DFT results

Calculations on a substitutional Fe impurity at the Co site (site 2 of 2) in Co₄Pt₅Cu in P4/mmm (25% Fe substitution) with HSE06 (remark: doubtful: the cell isn't fully relaxed) yield a near-Fermi-level density of states (DOS, window half-width ≈ 0.4 eV) of 0.305 states/eV per atom, a spin polarisation of the electronic states near the Fermi level of -30.86 %, a net spin magnetisation per cell of 12.08 μ_B and a maximum site-projected spin moment of 3.691 μ_B.
With PBEsol, we obtain for MgCdZnTe₃ in Cm an E_form of -0.52 eV atom⁻¹.
Calculations on a neutral Si interstitial in Ca₂Pd₄Ge₃Si in P4̄m2 (30-atom supercell) with BEEF-vdW yield a near-Fermi-level density of states (DOS, window half-width ≈ 0.4 eV) of 0.451 states/eV per atom.
Calculations on the (100) surface of CsSnSe3 in P-1 (11.8 Å film) with HSE06 yield an ionization energy of 5.71 eV.
Calculations on LaNi₂Ga in P6₃/mmc with PBEsol+DMFT yield a calculated bandgap energy of 0.00 eV.
Calculations on the (001) surface of MoSi2 in Pnma (16.7 Å film) with LDA yield a calculated bandgap energy of 0.00 eV.
Calculations on TiCu₂ in P6₃/mmc with PBEsol yield a bulk modulus K of 149 GPa.
With HSE06, we obtain for a slab cut parallel to the (100) plane of FeSb₂O₆ (~9 Å thick, outermost O replaced by S) a maximum site-projected spin moment of 3.590 μ_B.